First-principles data

Task: estimate the r²SCAN result for KNdPdO3 (C2/m, #12).
Answer: highest polar longitudinal frequency 725 cm-1

Task: estimate the r²SCAN result for InRuO4 (P2/c, #13) (absolute temperature 300 K).
Answer: frequency below which heat is carried (50%) 73 cm-1 and frequency below which heat is carried (90%) 182 cm-1

Task: estimate the r²SCAN result for LaNiZnSn2 (P4/nmm, #129).
Answer: superconducting temperature at other mu star (0.10) 0.00 K and superconducting temperature at other mu star (0.16) 0.00 K

Q: What does HSE06 + SOC give for n-type carriers in C6H15NO8 (P21, #4) (remark: The electrons are so heavy that they may hop rather than move in bands, which the calculation assumes)?
A: The Seebeck coefficient at 300 K (doping 1e+18 per cm³) is -714 μV/K, the Seebeck coefficient at 300 K (doping 1e+19 per cm³) is -515 μV/K, the Seebeck coefficient at 300 K (doping 1e+20 per cm³) is -316 μV/K and the Seebeck coefficient at 300 K (doping 1e+21 per cm³) is -116 μV/K.

Q: What does r²SCAN give for Ag2HfS3 (Cmce, #64)?
A: The hole Frohlich coupling is 1.15, the hole polaron binding is 37 meV, the hole polaron mass is 0.77 m_e and the mean longitudinal polar phonon is 31 meV.

Q: What does r²SCAN give for CaCuAs (P63/mmc, #194) (absolute temperature 300 K)?
A: The cubic forces at classical thermal displacements percent of harmonic is 20, the four phonon percent of heat carrying phonons scattering is 9 and the tunnelling percent of conductivity is 3.

Task: estimate the r²SCAN result for Mg2CdO3 (Cc, #9).
Answer: elastic constant (C46) -21.2 GPa

Q: What does HSE06 + SOC give for hole carriers in CaTiWO6 (P-31c, #163)?
A: The highest power factor over relaxation time (300 K) is 19 ×10¹⁰ W/(m K² s), the highest power factor over relaxation time (600 K) is 27 ×10¹⁰ W/(m K² s) and the highest power factor over relaxation time (900 K) is 30 ×10¹⁰ W/(m K² s).

Task: estimate the r2SCAN+rVV10 result for Cs2TeO3 (P321, #150) (remark: has imaginary modes).
Answer: most imaginary phonon frequency -14 cm-1, highest phonon frequency 769 cm-1 and highest longitudinal phonon frequency at gamma 768 cm-1

Task: estimate the r2SCAN + SOC result for Hg2ZnTe3 (Cc) (remark: The undoped crystal's own electrons and holes change the coefficient by 10 μV/K or more up to 10¹⁹ per cm³ at 300 K, up to 10¹⁹ at 600 K and up to 10²⁰ at 900 K, and the second set's often at heavier doping and lower temperature too. Those values, of which some even have their sign reversed, hang on the gap, and on giving electrons and holes the same relaxation time. r2SCAN usually makes a gap too narrow. HSE06 gives these bands a gap of 0.38 eV).
Answer: undoped carriers of each sign (300 K) 3.1e+17 per cm³, undoped carriers of each sign (600 K) 1.6e+18 per cm³ and undoped carriers of each sign (900 K) 4.3e+18 per cm³

Q: What does r2SCAN+rVV10 give for Bi4GeS7 (P-3m1) (remark: has imaginary modes)?
A: The most imaginary phonon frequency is -83 cm-1 and the highest phonon frequency is 274 cm-1.

Task: estimate the r²SCAN result for La5Nb2O12 (C2/m, #12).
Answer: rms displacement along one axis at 298 K (La) 0.070 Å, rms displacement along one axis at 298 K (Nb) 0.067 Å and rms displacement along one axis at 298 K (O) 0.085 Å

Q: What does r²SCAN give for Pt2Ga3 (P-3m1, #164)?
A: The rms displacement along one axis at 0 K (Pt) is 0.033 Å and the rms displacement along one axis at 0 K (Ga) is 0.043 Å.

Task: estimate the r²SCAN result for A-type Sm2O3 (absolute temperature 600 K).
Answer: frequency below which heat is carried (50%) 70 cm-1 and frequency below which heat is carried (90%) 361 cm-1

Task: estimate the HSE result for Ca(HSeO3)2·H2O (P-1).
Answer: electronic permittivity 2.74, refractive index 1.65, birefringence 0.068, reflectance below the gap 0.061 and electronic polarisability 14.4 Å³ per formula unit

Q: What does HSE06 + SOC give for hole carriers in La2Zr2O7 (Cmc21, #36) (remark: The holes are so heavy that they may hop rather than move in bands, which the calculation assumes)?
A: The Seebeck coefficient at 900 K (doping 1e+18 per cm³) is 866 μV/K, the Seebeck coefficient at 900 K (doping 1e+19 per cm³) is 668 μV/K, the Seebeck coefficient at 900 K (doping 1e+20 per cm³) is 470 μV/K and the Seebeck coefficient at 900 K (doping 1e+21 per cm³) is 273 μV/K.